Simulation summary

Sc₂AuGa in P4/mmm by r²SCAN -> states at the Fermi level 0.51 per eV per atom
Fr₄FeGa₃S₈ in P1 by r2SCAN+rVV10 -> sizes of spin moments (with spin-orbit coupling, Fe) 3.61 μB
MgAg₈Au₂ in C2/m by r²SCAN -> absorption of a small sphere in water (400 to 700 nm) 43 μm²/μm³, absorption of a small sphere in water (700 to 1350 nm) 0.78 μm²/μm³
CoNi₆Cu in P4/mmm by r²SCAN -> elastic constant (C11) 283 GPa, elastic constant (C12) 177 GPa, elastic constant (C13) 175 GPa, elastic constant (C33) 288 GPa, elastic constant (C44) 142 GPa, elastic constant (C66) 140 GPa
TlPO3 in P-421c by r²SCAN -> shear modulus 7.1 GPa, Young's modulus 19.6 GPa, Poisson ratio 0.37, density 5.83 g/cm³, hydrostatic bulk modulus 25.7 GPa, universal anisotropy index 2.9
KYTe₂ in R-3m by r2SCAN+rVV10 -> bulk modulus 32 GPa
Sr₄SnBi in P4/mmm by r²SCAN -> plasma frequency 2.28 eV, rms Fermi velocity 4.48 ×10⁵ m/s, resistivity times mean free path 45.8 ×10⁻¹⁶ Ω m², lowest plasma frequency 2.25 eV, highest plasma frequency 2.33 eV, resistivity times mean free path along best axis 44.9 ×10⁻¹⁶ Ω m²
Zn₂GaSiAs₄ in I-42m by r²SCAN -> plasma frequency 3.30 eV, rms Fermi velocity 5.06 ×10⁵ m/s, resistivity times mean free path 24.1 ×10⁻¹⁶ Ω m², lowest plasma frequency 2.76 eV, highest plasma frequency 3.54 eV, resistivity times mean free path along best axis 21.4 ×10⁻¹⁶ Ω m²
Ag₂PdAlF₆ in P-1 by r²SCAN -> volume 13 Å³ per atom
FeCoP2 in Pmn21 by r²SCAN -> formation energy -0.5 eV per atom
Ca₅MgPd₆ in Immm by r²SCAN -> volume 21 Å³ per atom
Nb₂ZnIn in P4/mmm by r²SCAN -> field gradient Vzz (Nb) 5.32 ×10²¹ V/m², field gradient's asymmetry (Nb) 0.22, quadrupole coupling size (Nb) 41.2 MHz, highest NQR line (Nb) 6.83 MHz, field gradient Vzz (Zn) -6.41 ×10²¹ V/m², field gradient's asymmetry (Zn) 0.00
K₃Ga₃As₄ in Pnna by r2SCAN+rVV10 -> formation energy -0.6 eV per atom
C18H28CuF2N4O6 in P-1 by HSE06 -> theoretical least direct gap 4.00 eV
LaZn2Ga5 in Immm by r²SCAN -> permittivity at 633 nm (ε1) -20, permittivity at 633 nm (ε2) 32
tin sesquiselenide in Cc by r2SCAN+rVV10 -> electron density of states mass 1.9 m_e, effective density of conduction states at 300 K 6.6e+19 per cm³, distance to the next conduction band 0.15 eV, hole mass 0.68 m_e, hole density of states mass 1.4 m_e, effective density of valence states at 300 K 4e+19 per cm³